## kaolinite (H4Al2Si2O9), nanosheet, 1L
rev-vdW-DF2 results
remark: doubtful
electron affinity χ: 4.4 eV

## RuCo5Ni4 (Pm), Mn substituting for Co (site 3 of 5), 10% Mn
HSE06 results
mean density of states in a window of roughly ±0.4 eV centred on E_F: 0.274 states/eV per atom
near-E_F spin polarization: -17.08 %
total magnetic moment per cell: 30.57 μ_B
max. atomic spin moment m_s: 3.844 μ_B

## orthorhombic Mo2W3GeSi9 (Fmm2), neutral W-site vacancy (next to 10 Si), 45 atoms per supercell
HSE12s results
mean density of states in a window of roughly ±0.4 eV centred on E_F: 0.087 states/eV per atom

## orthorhombic HfGeO4 (Cmmm), (010)-oriented surface, 9.9 Å thin film
r2SCAN results
mean NN distance: 1.932 Å
film thickness (nucleus to nucleus): 9.115 Å
shortest interatomic distance: 1.843 Å

## orthorhombic HgMg3S4 (Cmmm), neutral S on the Hg site, 32 atoms per supercell
SCAN0 results
calculated largest energy gap near the Fermi level: 1.926 eV
calculated gap between the highest occupied and lowest unoccupied levels: 1.926 eV

## tetragonal Cu2Pt9Co (P4/mmm), neutral Pt-site vacancy (site 3 of 4), 48-atom host supercell, chemical potentials taken from the elemental phases
PBEsol results
remark: doubtful
E_f: 1.6 eV

## rhombohedral Ru (R-3m), neutral H in an interstitial position, 36 atoms per supercell
r2SCAN results
maximum displacement of a host atom from its unrelaxed position: 0.062 Å

## hexagonal Li2Ba2SbBi (P-6m2), (11-20)-oriented surface, 12.3 Å thin film
r²SCAN+D4 results
ionization potential (IP): 3.4 eV

## orthorhombic BiNb2Zr2Sb (Cmcm)
r2SCAN results
formation energy from the elements: -0.4 eV per atom

## cubic FeFr3F6 (Fm-3m), (110)-oriented surface, 6.8 Å thin film
r2SCAN results
max. atomic spin moment m_s: 4.136 μ_B

## monoclinic Hg8SeS3Te4 (C2)
LDA results
atomic volume: 29 Å³/atom

## orthorhombic ZnP2 (Pna21)
MACE-MPA-0 (machine-learned potential) results
remark: without LO-TO splitting
highest phonon wavenumber at q = 0 (without LO–TO splitting): 377 cm-1